DFT results

Within HSE06, Fe on Ga's site next to a vacancy of Ga in wurtzite GaN [P63mc] (charge -3, spin 5/2, about C1 symmetry, nucleus: Ga with 4 N at 1.92 to 1.96 Å, 3.2 Å from the atom with the most spin, the higher in isotropic coupling's size of 2 such) (remark: the isotropic part lacks core polarization) is found to have a ⁶⁹Ga A-tensor eigenvalue of least magnitude of 6.36 MHz, a gallium-69 hyperfine parameter along the principal axis of second-strongest coupling of 7.21 MHz and a largest-magnitude principal value of the ⁶⁹Ga hyperfine tensor of 9.07 MHz.